Computed values

PtInAl [I-4m2], neutral In vacancy, under +3.6% of biaxial strain in the (001) plane, 24-atom cell, from the pure elements / DFT-PBEsol (remark: doubtful) / formation enthalpy 2.38 eV
ordered Ge₀.₅Si₂.₅N₄ [Pm], neutral Si vacancy defect (site 2 of 5), 28-atom simulation cell, with respect to the elemental phases / MACE-MPA-0 (machine-learned potential) / formation enthalpy 11.57 eV